formula & symmetry & case & method & ⟨dNN⟩ [Å] & vertical distance between the film's topmost and bottommost nuclei [Å] & minimum distance between any two atoms [Å] \\
\hline
RuCo₂Cu(100) surface & I4̄m2, No. 119 & 5.3 Å film & r²SCAN & 2.527 & 3.615 & 2.519 \\
NaNiO₂ (sodium nickelate) & Pmmn, No. 59 & (100) surface plane, 4.2 Å film & r²SCAN & 1.962 & 3.098 & 1.782 \\
TaWN(101̄0) surface & P31m, No. 157 & 18.0 Å film & r²SCAN & 2.076 & 16.50 & 1.978 \\
ScAl2Si & I-4m2 & (100) surface, 9.7 Å film & r²SCAN & 2.705 & 8.156 & 2.562 \\